Calculated properties

When MoAu3 (space group R-3m, rhombohedral) is calculated with DFT (PBEsol), the near-Fermi-level density of states (DOS, window half-width ≈ 0.2 eV) is 0.676 states/eV per atom, the average vF is 5.168 10⁵ m/s, the GH is 29.72 GPa, the Young's modulus E in the Hill approximation is 84.94 GPa, the elastic stiffness constant C11 is 248.7 GPa and the elastic stiffness constant C12 is 210.8 GPa.

When Ba2Al7Si (space group P-4m2, tetragonal) is calculated with r2SCAN+SOC, the near-Fermi-level density of states (DOS, window half-width ≈ 0.2 eV) is 0.198 states/eV per atom.

We ran HSE06 hybrid DFT on Hf2Ti2CN3 (space group Pmmm) and found that its near-Fermi-level density of states (DOS, window half-width ≈ 0.2 eV) is 0.299 states/eV per atom.

When WNi2 (space group Cmcm, orthorhombic) is calculated with HSE06 hybrid DFT, the near-Fermi-level density of states (DOS, window half-width ≈ 0.2 eV) is 0.276 states/eV per atom.

When ScWV4 (space group F-43m, cubic) is calculated with r2SCAN meta-GGA (remark: doubtful: the average over energy may be far from the value at the Fermi level itself, and can even change the other way), the near-Fermi-level density of states (DOS, window half-width ≈ 0.2 eV) is 1.897 states/eV per atom.

We ran HSE12s on Y2CrN (space group R-3m) (-1.5% biaxial strain in the (0001) plane) and found that its near-Fermi-level density of states (DOS, window half-width ≈ 0.2 eV) is 0.373 states/eV per atom, its degree of spin polarisation around EF is 17.31 %, its maximum site-projected spin moment is 4.475 Bohr magnetons, its E_strain is 5.907 meV/atom and its average in-plane stress (tensile positive) is -2.967 GPa.

We ran PBEsol+SOC on MgMoNi2C (space group P4/mmm, tetragonal) and found that its near-Fermi-level density of states (DOS, window half-width ≈ 0.2 eV) is 0.850 states/eV per atom, its maximum site-projected spin moment is 0.591 Bohr magnetons and its largest magnitude of the atomic orbital moment μL is 0.037 Bohr magnetons.

When MgPt4PdSb (space group P4/mmm) is calculated with DFT (PBEsol), the near-Fermi-level density of states (DOS, window half-width ≈ 0.2 eV) is 0.375 states/eV per atom, the GH is 71.10 GPa, the Young's modulus E in the Hill approximation is 189.2 GPa, the elastic stiffness constant C11 is 253.3 GPa, the elastic stiffness constant C12 is 160.6 GPa and the elastic stiffness constant C13 is 150.2 GPa.

We ran optB88-vdW on NiSi2 (nickel disilicide) (space group Fm-3m, cubic) and found that its near-Fermi-level density of states (DOS, window half-width ≈ 0.2 eV) is 0.304 states/eV per atom and its average vF is 7.148 10⁵ m/s.

When BaCo2Si2 (space group I4/mmm, tetragonal) is calculated with WC, the near-Fermi-level density of states (DOS, window half-width ≈ 0.2 eV) is 0.365 states/eV per atom.

We ran DFT (PBEsol) on Y3Ru2Pt (space group P4/mmm) and found that its near-Fermi-level density of states (DOS, window half-width ≈ 0.2 eV) is 0.365 states/eV per atom, its GH is 51.64 GPa, its Young's modulus E in the Hill approximation is 136.4 GPa, its elastic stiffness constant C11 is 214.3 GPa, its elastic stiffness constant C12 is 82.24 GPa and its elastic stiffness constant C13 is 84.77 GPa.

We ran DFT-LDA on AlZn (space group I41/amd, tetragonal) and found that its near-Fermi-level density of states (DOS, window half-width ≈ 0.2 eV) is 0.300 states/eV per atom and its average vF is 15.28 10⁵ m/s.

When TaRhNiCu (space group I-4m2, tetragonal) is calculated with DFT (PBEsol), the near-Fermi-level density of states (DOS, window half-width ≈ 0.2 eV) is 0.453 states/eV per atom, the average vF is 4.691 10⁵ m/s, the GH is 90.81 GPa, the Young's modulus E in the Hill approximation is 242.2 GPa, the elastic stiffness constant C11 is 299.7 GPa and the elastic stiffness constant C12 is 207.7 GPa.

We ran HSE06 hybrid DFT on TiMoCN (space group R-3m, rhombohedral) and found that its near-Fermi-level density of states (DOS, window half-width ≈ 0.2 eV) is 0.381 states/eV per atom.

When MoP2 (molybdenum diphosphide) (space group Cmc21, orthorhombic) (-1% biaxial strain in the (100) plane) is calculated with r2SCAN meta-GGA, the near-Fermi-level density of states (DOS, window half-width ≈ 0.2 eV) is 0.166 states/eV per atom, the E_strain is 3.891 meV/atom and the average in-plane stress (tensile positive) is -4.244 GPa.

We ran DFT (PBEsol) on Mg2NiGa3 (space group Pmm2, orthorhombic) (on the lattice of Mg2PdGa3) and found that its near-Fermi-level density of states (DOS, window half-width ≈ 0.2 eV) is 0.374 states/eV per atom.

We ran DFT-LDA on ScTiPtGa (space group P4mm, tetragonal) and found that its near-Fermi-level density of states (DOS, window half-width ≈ 0.2 eV) is 0.904 states/eV per atom and its average vF is 2.555 10⁵ m/s.

When Rh2Pd3 (space group I4/mmm, tetragonal) (on the lattice of Rh2Ni3) is calculated with DFT (PBEsol), the near-Fermi-level density of states (DOS, window half-width ≈ 0.2 eV) is 1.270 states/eV per atom.

We ran r2SCAN meta-GGA on Y2Rh6BC (space group Fm-3m) and found that its near-Fermi-level density of states (DOS, window half-width ≈ 0.2 eV) is 0.554 states/eV per atom, its GH is 83.93 GPa, its Young's modulus E in the Hill approximation is 221.4 GPa, its elastic stiffness constant C11 is 352.1 GPa, its elastic stiffness constant C12 is 129.8 GPa and its elastic stiffness constant C44 is 69.48 GPa.

We ran r2SCAN meta-GGA on ScCoAl5 (space group P4/mmm, tetragonal) and found that its near-Fermi-level density of states (DOS, window half-width ≈ 0.2 eV) is 0.296 states/eV per atom.

When TaNbAl (space group I4mm, tetragonal) is calculated with HSE12s, the near-Fermi-level density of states (DOS, window half-width ≈ 0.2 eV) is 0.839 states/eV per atom and the average vF is 3.221 10⁵ m/s.

When Zn3Al (space group I4/mmm, tetragonal) is calculated with HISS, the near-Fermi-level density of states (DOS, window half-width ≈ 0.2 eV) is 0.264 states/eV per atom and the average vF is 14.86 10⁵ m/s.

When BaIrPdO6 (space group P312, trigonal) (-2.4% biaxial strain in the (0001) plane) is calculated with DFT (PBEsol) (remark: doubtful: two programs disagree under PBEsol), the near-Fermi-level density of states (DOS, window half-width ≈ 0.2 eV) is 0.372 states/eV per atom.

We ran DFT-LDA on BaIrRhP2 (space group I-4m2) and found that its near-Fermi-level density of states (DOS, window half-width ≈ 0.2 eV) is 0.529 states/eV per atom.